DFT results

Q: What does r2SCAN meta-GGA give for Ti25Pd27Sn26 (R3) (remark: the magnetic order is undecided)?
A: The magnetic moment per atom is 0.01 μB/atom.

Task: estimate the r2SCAN+rVV10 result for BaS2Yb (R-3m) (remark: the magnetic order is undecided).
Answer: magnetic moment per atom 0.03 μB/atom

Q: What does r2SCAN meta-GGA give for ordered Na0.5Li1.5O (Ia-3)?
A: The magnetic moment per atom is 0.00 μB/atom.

Q: What does r2SCAN+rVV10 give for CsP2Si3 (Fdd2)?
A: The magnetic moment per atom is 0.00 μB/atom.

Q: What does HSE06 hybrid DFT give for KO12TaW3 (R-3)?
A: The magnetic moment per atom is 0.00 μB/atom.

Q: What does DFT (PBEsol) give for Cu5Ni2Sc2 (C2/m)?
A: The magnetic moment per atom is 0.00 μB/atom.

Task: estimate the r2SCAN meta-GGA result for GeLa2NiO6 (R-3).
Answer: magnetic moment per atom 0.00 μB/atom

Task: estimate the r2SCAN meta-GGA result for W3ZnZr (P4/nmm).
Answer: magnetic moment per atom 0.00 μB/atom

Task: estimate the r2SCAN+rVV10 result for AgCuKNbSe4 (Ama2).
Answer: magnetic moment per atom 0.00 μB/atom

Q: What does HSE06+D3 give for H4In3O8Tl (P-1)?
A: The magnetic moment per atom is 0.00 μB/atom.

Q: What does r2SCAN meta-GGA give for Ag23CdO32Sb7Tc (C2) (remark: the magnetic order is undecided)?
A: The magnetic moment per atom is 0.05 μB/atom.

Q: What does r2SCAN meta-GGA give for KPtSr2YZn3 (P3m1)?
A: The magnetic moment per atom is 0.00 μB/atom.

Q: What does r2SCAN meta-GGA give for Nb7O18Rb2 (P-3m1)?
A: The magnetic moment per atom is 0.00 μB/atom.

Q: What does r2SCAN meta-GGA give for NiSc2 (Fd-3m)?
A: The magnetic moment per atom is 0.00 μB/atom.

Task: estimate the r2SCAN meta-GGA result for L21 Co2CrGe.
Answer: magnetic moment per atom 1.00 μB/atom

Task: estimate the r2SCAN meta-GGA result for Be3CdSe8Zn4 (Cmm2).
Answer: magnetic moment per atom 0.00 μB/atom